Calculations on the (20-21) surface of Zr3Ru2CuIn3 [P-62m, No. 189] with r2SCAN yield a surface energy of 1.60 J m-2.
With r2SCAN, we obtain for the (210) surface of HfTiNb2 [F-43m] a surface energy of 2.05 J m-2.
With r2SCAN, we obtain for the (11-26) surface of Hf6Al7 [R-3m, No. 166] a surface energy of 1.97 J m-2.
Calculations on the (01-12) surface of MgBeBN [P-3m1, No. 164] with r2SCAN yield a surface energy of 1.45 J m-2.
Calculations on the (1-10) surface of YBi5Ti3MoO18 [P1] with r2SCAN yield a surface energy of 0.89 J m-2.
Calculations on the (001) surface of BaTi2O5 [Cmcm] with r2SCAN yield a surface energy of 0.75 J m-2.
With PBEsol, we obtain for the (001) surface of SrScSi [P4/nmm] a surface energy of 0.41 J m-2.
With r2SCAN, we obtain for the (001) surface of Ba3Ca2Ge2N6 [C2/m, No. 12] a surface energy of 0.91 J m-2.
Calculations on the (100) surface of TbNiSi2 [Cmcm, No. 63] (non-spin-polarized) with r2SCAN yield a surface energy of 1.68 J m-2.
Calculations on the (001) surface of Na4Ag3Al10Si4 [I4/mmm, No. 139] with r2SCAN yield a surface energy of 0.28 J m-2.
With r2SCAN+rVV10, we obtain for the (01-12) surface of NaCuF2 [R-3m, No. 166] a surface energy of 0.34 J m-2.
Calculations on the (010) surface of CsAlSeS [P21/c] with r2SCAN yield a surface energy of 0.10 J m-2.